ReBrCl3 (Pbca) was studied in r²SCAN+rVV10, where its mass per unit volume equals 4.84 g/cm^3 and its energy relative to competing phases equals 13 meV atom⁻¹. Sm4AsS3 (C2/m) was studied in DFT (r2SCAN), where its mass per unit volume equals 6.79 g/cm^3, its energy relative to competing phases equals 1 meV atom⁻¹ and its density of states at the Fermi level equals 0.39 per eV per atom. Ta4NiH5 (Pbcm) was studied in DFT (r2SCAN), where its mass per unit volume equals 13.85 g/cm^3, its energy relative to competing phases equals 80 meV atom⁻¹, its cohesive energy (E_coh) equals 4.95 eV per atom and its density of states at the Fermi level equals 0.41 per eV per atom. Within DFT (r2SCAN), Lu2Co3Ru (P6_3/mmc) (no spin) is found to have a mass per unit volume of 11.84 g/cm^3, a cohesive energy (E_coh) of 5.01 eV per atom and a density of states at the Fermi level of 1.043 per eV per atom.